First-principles data

DFT (r2SCAN) gives wurtzite aluminium arsenide (P63mc) a calculated direct band gap of 2.172 eV. Experiment gives AlAs (zincblende, F-43m) a smallest direct gap of 3.03 eV (300 K, excitonic gap, high impurity content, photoluminescence).